Simulation summary

According to r2SCAN meta-GGA, AuGeAs2 (space group C2/m, #12) has a lowest optical phonon at the zone centre (negative if imaginary) of 47.95 cm⁻¹.

According to GGA-PBEsol, Li2CaSe2 (space group P-3m1, #164) has an elastic constant C13 of 24.31 GPa, an elastic constant C33 of 80.69 GPa, an elastic constant C44 of 32.02 GPa, a Poisson's ratio (Hill average) of 0.217, a longitudinal speed of sound in a polycrystal of 4.909 km/s and a transverse speed of sound in a polycrystal of 2.951 km/s.

At the GGA-PBEsol level, ZnAl4As4S (space group R3m, #160) (biaxial ε_∥ = +2.4%, (0001) plane) (remark: doubtful) shows a static dielectric constant of 11.9.

At the r2SCAN meta-GGA level, Li2Cd2PSb (space group R3m, #160) shows a formation energy of -0.49 eV per atom.